Simulation summary

Crystal, Symmetry, System, Functional, Result
Sc3P2, Pnma, -, rev-vdW-DF2, closest P-Sc contact 2.590 angstrom; minimum Sc-Sc distance 3.015 angstrom
cubic Al₃Sc, "Pm-3m, #221", "P trapped at a vacancy of Al, P with 4 Sc and 8 Al neighbors", r2SCAN meta-GGA, closest P-Sc contact 2.77 angstrom; closest P-Al contact 2.94 angstrom; P–vacancy distance (vacancy on the nearest ideal Al site) 0.00 angstrom